DFT results

formula & symmetry & system & theory & remark & result \\
\hline
Si(100)-(2×1), with one H on each dimer atom & - & band of the Si-Si stretch of Si bonded to C, two Cl and Si (mixed with the symmetric Si-Cl stretch of Cl bonded to Si; motion of the slab's own bonds; one mode per cell) at the reacting site after the step Si-H* + Si(nPr)Cl3 → Si-Si(nPr)Cl2* + HCl, 1.2 nm² cell & r2SCAN+rVV10 & the product may have lower forms & harmonic frequency 446 1/cm; harmonic frequency with H replaced by D 429 1/cm \\
GaAs & - & point defect Hf_Ga, charge +1, no free-carrier scattering & PBEsol (partly with r2SCAN force constants) + T-matrix and Boltzmann transport & the same calculation in r2SCAN missed its lab check on dopants that give free carriers; the defect's scattering is probably a little low; from a small supercell, whose images affect the defect strongly & κL at 300 K with 1 × 10¹⁷ defects/cm³ 35.8 W m-1 K-1; kL (300 K, defect conc. 1e18 cm⁻³) 34.9 W m-1 K-1; phonon contribution to the thermal conductivity at 300 K with 1 × 10¹⁹ defects per cm³ 29.7 W m-1 K-1; κL at 300 K with 1 × 10²⁰ defects/cm³ 18.3 W m-1 K-1; lattice thermal conductivity (LTC) with 1 × 10^21 defects/cm^3 at T = 300 K 7.49 W m-1 K-1 \\
bare Pnma-NiSi(010) (shortest cell edge along b) & - & surface Ni atom (bonded to 4 Si, and to Cl of the adsorbate; 0.2 Å above the adsorbate-free surface's top heavy atom) beside reacted SiH2Cl2 (split into ClH2Si (on Ni and Si) and Cl (on Si)), coverage 0.89 per nm² & r2SCAN ΔSCF on r2SCAN+rVV10 geometries & its lab check passed, but had no case like this; the thin slab distorts; the surface is metastable, as it has a lower form; its calibration, in a metal, may not carry over; other products may be lower & binding energy Eb of the nickel 2p3/2 level with respect to the Fermi energy after calibration to one experimental line 852.81 eV \\
reaction RhO(cod)* → RhO* + cod* on Rh(211) & - & cod: 1,5-cyclooctadiene & RPBE//rev-vdW-DF2 & this method puts whole depositions too far uphill & energy of reaction with all species adsorbed separately -0.40 eV \\
gas-phase reaction ZnMe2(NHMe2) → ZnMe2 + HNMe2 & - & - & a collision-limit estimate on ωB97M(2)//PBE0-D3(BJ) & not checked against measurements; at the collision or kT/h limit & log₁₀ of the upper-bound high-pressure-limit rate coefficient in s⁻¹ at 300 °C 13.1 \\
one excess Zn atom in hydrogenated a-SiCN at 39 at.% H & - & charge 0, mean over cells & r2SCAN meta-GGA & not checked against measurements; the glass is a bond-switching model & Em for migration 10 Å away from the lowest-energy site 2.14 eV \\
N on O's site with added H near the interface of amorphous SiO2 on amorphous InGaZnO4 (model 2) & - & 1.5 Å into the amorphous InGaZnO4 from interface 1 & HSE06 hybrid DFT & one site in one model & integrated spin density in charge state 0 0.00 μ_B \\
clean W(110) surface & - & reaction Hf(MeCp)2Me(OMe) → C14H19HfO* + H* (by C-H scission; Hf(MeCp)2Me(OMe) = methoxo(methyl)bis(methylcyclopentadienyl)hafnium) at a full inhibitor layer of acetic acid (bound by AcOH → C2H3O2* + ½ H2; 7.4 per nm²), 1.48 nm² cell, gas at 10 Pa & transition-state theory on optB88-vdW//r2SCAN+rVV10 & not checked against measurements; from a constrained structure, not a true saddle; its electronic state is in doubt; the inhibitors move aside, over an unknown barrier; with estimated vibrations & kB T² d ln k/dT for the reaction from the adsorbed state at 250 °C 4.76 eV; log10 of the surface reaction rate constant relative to the adsorbed state, k in s⁻¹, T = 250 °C -35.2 \\
ZnO & P6_3mc, no. 186 & threading mixed dislocation (TMD), Burgers vector 1/3⟨11-23⟩, line along [0001], glide plane (1-100), lowest core structure found, dipole array with cores 17 Å apart & r2SCAN meta-GGA & not checked against measurements & pre-logarithmic factor of the dislocation elastic energy 0.862 eV/Å; volume change per unit dislocation length, average over the two different cores in the dipole -3.5 Å³/Å \\
gas-phase dissociative ionization e⁻ + AlH(vinyl) → Al(vinyl) + H⁺ + 2 e⁻ & - & - & B2GP-PLYP-D3(BJ)//ωB97X-D3(BJ) & not checked against measurements & thermodynamic threshold energy at 0 K 15.51 eV \\
gaseous GeMe3Et & - & name: ethyltrimethylgermane & binary-encounter-Bethe (BEB) theory on Hartree-Fock orbitals with an ωB97M-V threshold & not checked against measurements & 70 eV total electron ionisation (EI) cross-section 17.9 Å²; 100 eV total electron ionisation (EI) cross-section 17.2 Å²; 200 eV total electron ionisation (EI) cross-section 13.4 Å²; 500 eV total electron ionisation (EI) cross-section 7.71 Å²; 1000 eV total electron ionisation (EI) cross-section 4.64 Å² \\
F⁻-induced Ge-Ge bond breaking in GeH2F-GeH3 (a germanium cluster model) in water & - & 3 further explicit waters, etchant at 1 mol/L, direct path with no adduct & PBE0-D3(BJ)/SMD//B3LYP-D4 & this method missed its lab check & ΔG of the reactant complex vs. separated reactants (25 °C) 38.4 kJ mol⁻¹; Gibbs energy of the first transition state relative to the separated reactants (Ge-F forms, Ge-O forms and Ge-Ge breaks, 25 °C) 130.7 kJ/mol; intermediate free energy referenced to the free reactants (bond broken, entering group bonded to the centre, 25 °C) 120.5 kJ mol⁻¹; G_rel of the 2nd TS (H transfer, 25 °C, reference: reactants at infinite separation) 126.9 kJ mol⁻¹; G_rel of the product complex (25 °C, reference: infinitely separated reactants) 27.3 kJ mol⁻¹ \\
the aqueous cleavage of the Si-N bond of Si(NH2)2F-NH2 (a cluster model of silicon nitride) by OH⁻ & - & 3 further explicit waters, etchant at 1 mol/L, associative path & ωB97M-V/SMD//B3LYP-D4 & this method missed its lab check & electronic energy change on forming the reactant complex from the isolated reactants -34.4 kJ mol⁻¹; Eel(TS1) − Eel(separated reactants) for Si–O bond formation with H transfer -13.4 kJ mol⁻¹; ΔEel (separated reactants → INT1 adduct) -85.9 kJ mol⁻¹; electronic energy ΔE of the second TS (transfer of H) measured from the separated reactants -65.0 kJ mol⁻¹; ΔE_elec of INT2 (adduct) vs. separated reactants -87.4 kJ mol⁻¹; ΔE(TS3, H transfer) relative to isolated reactants -76.8 kJ mol⁻¹ \\
Zn(C2H5)(acac)(ads) → Zn(C2H5)(ads) + acac(ads) on Ru(0001) & - & acac: acetylacetonate & harmonic transition-state theory on optB88-vdW//rev-vdW-DF2 & the same calculation in rev-vdW-DF2 missed its lab check on barriers & log10 of the forward rate coefficient in s⁻¹ at 200 °C 11.8; log10 of the forward rate coefficient in s⁻¹ at 300 °C 12.0; log10 of the forward rate coefficient in s⁻¹ at 400 °C 12.1; log10 of the reverse reaction rate per site in s⁻¹ at unit coverages and 300 °C 9.9; log10 of the reaction probability per gas-surface collision at 300 °C 0.0 \\
Si-terminated hexagonal MoSi2(10-11) with adsorbed MoO2I2 & - & - & optB88-vdW//rev-vdW-DF2 & the same calculation in rev-vdW-DF2 missed its lab check on binding energies & harmonic ΔG_ads at 200 °C, 10 Pa -2.12 eV; harmonic ΔG_ads at 300 °C, 10 Pa -1.82 eV; harmonic ΔG_ads at 400 °C, 10 Pa -1.53 eV \\
decomposition of chemisorbed or physisorbed CNH to surface-bound CN and H on Co/Si-terminated CoSi(100) & - & - & harmonic transition-state theory on optB88-vdW//rev-vdW-DF2 & the same calculation in rev-vdW-DF2 missed its lab check on barriers & log10 of the forward rate coefficient in s⁻¹ at 200 °C 1.7; log10 of the forward rate coefficient in s⁻¹ at 300 °C 3.4; log10 of the forward rate coefficient in s⁻¹ at 400 °C 4.7; log10 of the reverse reaction rate per site in s⁻¹ at unit coverages and 300 °C 7.7 \\